Computed values

* InGa4Al3As8 (space group Pm), Hg substituting for Al (site 1 of 3), 1 in 6: HSE06 calculated width of the largest electronic gap close to EF 0.849 eV, calculated HOMO-LUMO energy gap ΔEHL 0.000 eV
* Ru₅Rh (100) surface (space group C2/m, no. 12), 4.7 Å film: r2SCAN WF 4.56 eV
* YbNi₂As₂ (space group Fmmm, no. 69): MS2 density of electronic states g(E) within roughly 0.4 eV on either side of the Fermi level 0.538 states/eV per atom
* Ti₅Ga₂Sn (space group Fmmm, no. 69), Sb_Sn, 1 in 4: PBEsol substitutional energy -0.60 eV
* LaSnBi₂ (space group P4/mmm, no. 123): PBEsol density of electronic states g(E) within roughly 0.4 eV on either side of the Fermi level 0.633 states/eV per atom
* Zr₂TiSnTe₈ (space group P2/m, no. 10), 2D slab, 1 layer: TM (remark: doubtful: it includes the strain energy of another functional's geometry) formation energy from the elements -0.60 eV atom⁻¹
* fluorite-type PtSn₂ (110) surface, 6.8 Å film: PBEsol surface energy σ 0.80 J/m²
* Sc₆Se₂Te₃S (space group C2, no. 5): PET-OMAD-S (machine-learned potential) incompressibility 74 GPa
* RhPdCuAl (space group F4̄3m, no. 216), Cu_Rh⁰, 32-atom cell: r2SCAN density of electronic states g(E) within roughly 0.4 eV on either side of the Fermi level 0.260 states/eV per atom
* Sc₂Zn₃Al (space group P6₃/mmc, no. 194): PBEsol single-crystal elastic constant C33 179.9 GPa, single-crystal elastic constant C44 62.95 GPa, VRH Poisson's ratio 0.227, longitudinal acoustic velocity (polycrystalline average) 5.784 km/s, transverse wave speed cT in a polycrystalline solid 3.438 km/s, Debye characteristic temperature from elastic data 445.1 K
* ZrNb₄Mn₅ (101) surface (space group P4/mmm, no. 123), 9.0 Å film: HSE06 density of electronic states g(E) within roughly 0.2 eV on either side of the Fermi level 0.389 states/eV per atom, degree of spin polarisation around EF -22.85 %, largest atomic spin magnetic moment 4.179 μ_B
* W₅Ta₃Mo (space group Imm2, no. 44): EAM (force field) incompressibility 258 GPa